compound & symmetry & experiment & theory & result \\
\hline
CuHS & P2$_1$/m, no. 11 & - & r²SCAN & D$_{calc}$ 3.17 g/cc; atomization energy per atom 3.18 eV/atom \\
OsNiO$_4$ & Cmmm, no. 65 & - & r²SCAN & D$_{calc}$ 8.51 g/cc; decomposition energy (negative if stable) -40 meV atom⁻¹; atomization energy per atom 5.19 eV/atom; density of states at the Fermi energy 0.29 per eV per atom \\
TlCN & R3m & TlCN (CsCl type, Pm-3m): density = 5.96 g/cm³ & r²SCAN & D$_{calc}$ 6.29 g/cc; decomposition energy (negative if stable) 374 meV atom⁻¹; atomization energy per atom 4.46 eV/atom \\
Bi$_4$Pd$_3$La$_3$ & I$\bar{4}$3d, no. 220 & - & PBE & D$_{calc}$ 9.66 g/cc; decomposition energy (negative if stable) 23 meV atom⁻¹; atomization energy per atom 4.26 eV/atom; density of states at the Fermi energy 0.77 per eV per atom \\
V$_2$O$_5$ & Cmcm, no. 63 & V2O5 (Pmmn): density = 3.357 g/cm³, cohesive energy = 5.6292 eV per atom (0 K) & r²SCAN+rVV10 & D$_{calc}$ 3.09 g/cc; atomization energy per atom 5.89 eV/atom \\
ErSCl & Pmmn & - & PBE & D$_{calc}$ 4.29 g/cc; decomposition energy (negative if stable) -11 meV atom⁻¹ \\
NbLi$_3$O$_4$ & Pmn2$_1$, no. 31 & - & r²SCAN & D$_{calc}$ 3.31 g/cc; decomposition energy (negative if stable) 21 meV atom⁻¹; atomization energy per atom 5.42 eV/atom \\
CaBiO2Br & P21/m & - & r²SCAN+rVV10 & D$_{calc}$ 5.79 g/cc; atomization energy per atom 4.51 eV/atom \\
RbScI3 & P63/mmc & - & r²SCAN+rVV10 & D$_{calc}$ 4.37 g/cc; decomposition energy (negative if stable) 6 meV atom⁻¹; atomization energy per atom 3.35 eV/atom \\
Pb$_3$Ba$_5$ & I4/mcm, no. 140 & - & r²SCAN+rVV10 & D$_{calc}$ 6.15 g/cc; decomposition energy (negative if stable) 26 meV atom⁻¹; atomization energy per atom 3.29 eV/atom; density of states at the Fermi energy 0.25 per eV per atom \\
Pt$_2$NiCo$_4$Fe & P4/mmm, no. 123 & - & r²SCAN & D$_{calc}$ 12.50 g/cc; decomposition energy (negative if stable) 69 meV atom⁻¹; atomization energy per atom 5.05 eV/atom; density of states at the Fermi energy 0.78 per eV per atom \\
MnK$_4$N$_3$ & C2/m, no. 12 & - & r²SCAN & D$_{calc}$ 2.01 g/cc; decomposition energy (negative if stable) 13 meV atom⁻¹; atomization energy per atom 2.88 eV/atom; density of states at the Fermi energy 0.10 per eV per atom \\
Sn$_4$Ti$_5$ & P6$_3$/mcm, no. 193 & - & r²SCAN & D$_{calc}$ 6.92 g/cc; decomposition energy (negative if stable) 17 meV atom⁻¹; atomization energy per atom 4.43 eV/atom; density of states at the Fermi energy 0.47 per eV per atom \\
Hf4OsIrGe2 & Amm2 & - & r²SCAN & D$_{calc}$ 14.09 g/cc; decomposition energy (negative if stable) 68 meV atom⁻¹; atomization energy per atom 6.82 eV/atom; density of states at the Fermi energy 0.35 per eV per atom \\
HfZnN$_2$ & R$\bar{3}$m, no. 166 & - & r²SCAN & D$_{calc}$ 9.70 g/cc; decomposition energy (negative if stable) 171 meV atom⁻¹; atomization energy per atom 5.36 eV/atom \\
Cu$_7$S$_6$ & R$\bar{3}$m, no. 166 & - & r²SCAN & D$_{calc}$ 5.09 g/cc; atomization energy per atom 3.68 eV/atom; density of states at the Fermi energy 0.475 per eV per atom \\
BaPoO$_3$ & R$\bar{3}$c, no. 167 & - & r²SCAN & D$_{calc}$ 7.70 g/cc; decomposition energy (negative if stable) -28 meV atom⁻¹; atomization energy per atom 4.47 eV/atom \\
TcUK$_2$O$_6$ & Fm$\bar{3}$m, no. 225 & - & r²SCAN+U & D$_{calc}$ 6.16 g/cc; decomposition energy (negative if stable) 10 meV atom⁻¹ \\
BiBaKCl$_6$ & Pc, no. 7 & - & r²SCAN+rVV10 & D$_{calc}$ 3.68 g/cc; decomposition energy (negative if stable) 37 meV atom⁻¹; atomization energy per atom 3.58 eV/atom \\
W$_2$ThYN$_6$ & Imm2, no. 44 & - & PBE & D$_{calc}$ 10.41 g/cc; decomposition energy (negative if stable) -50 meV atom⁻¹; atomization energy per atom 6.93 eV/atom; density of states at the Fermi energy 0.16 per eV per atom \\
SnCa$_3$S$_4$ & Pmn2$_1$, no. 31 & - & r²SCAN & D$_{calc}$ 3.23 g/cc; decomposition energy (negative if stable) 25 meV atom⁻¹; atomization energy per atom 4.61 eV/atom \\
InAgSr$_2$ & Fm$\bar{3}$m, no. 225 & - & r²SCAN & D$_{calc}$ 5.20 g/cc; decomposition energy (negative if stable) 70 meV atom⁻¹; atomization energy per atom 2.57 eV/atom; density of states at the Fermi energy 0.75 per eV per atom \\
SnLi$_2$N$_2$ & P$\bar{3}$m1, no. 164 & - & PBE & D$_{calc}$ 5.18 g/cc; decomposition energy (negative if stable) -4 meV atom⁻¹; atomization energy per atom 3.63 eV/atom \\
RuCs$_2$Cl$_7$ & Fm$\bar{3}$m, no. 225 & - & r²SCAN+rVV10 & D$_{calc}$ 3.37 g/cc; atomization energy per atom 3.10 eV/atom; density of states at the Fermi energy 0.347 per eV per atom \\
H$_6$Si$_2$O & P2$_1$, no. 4 & - & r²SCAN+D4 & D$_{calc}$ 1.24 g/cc; decomposition energy (negative if stable) 54 meV atom⁻¹ \\
OsSrCsO$_4$ & P4/nmm, no. 129 & - & r²SCAN & D$_{calc}$ 7.12 g/cc; atomization energy per atom 5.05 eV/atom \\
RbNa2Au3Te3 & R-3c & - & r²SCAN & D$_{calc}$ 6.44 g/cc; decomposition energy (negative if stable) 43 meV atom⁻¹; atomization energy per atom 2.86 eV/atom \\
Hf2Au2Sn & P42/mnm & - & r²SCAN & D$_{calc}$ 14.41 g/cc; atomization energy per atom 5.00 eV/atom; density of states at the Fermi energy 0.53 per eV per atom \\
GaF3 & R-3 & GaF3 (rhombohedral, R-3c): density = 4.47 g/cm³ & r²SCAN+D4 & D$_{calc}$ 4.15 g/cc; decomposition energy (negative if stable) 90 meV atom⁻¹ \\
MnNiF$_6$ & R$\bar{3}$, no. 148 & - & r²SCAN+U & D$_{calc}$ 4.12 g/cc; decomposition energy (negative if stable) -76 meV atom⁻¹ \\
rucklidgeite (Bi$_2$PbTe$_4$) & - & density = 7.93 g/cm³ (trigonal, X-ray density) & r²SCAN+rVV10 & D$_{calc}$ 7.78 g/cc; atomization energy per atom 2.94 eV/atom \\
Co2BeSi & Fm-3m & - & r²SCAN & D$_{calc}$ 6.88 g/cc; density of states at the Fermi energy 0.32 per eV per atom \\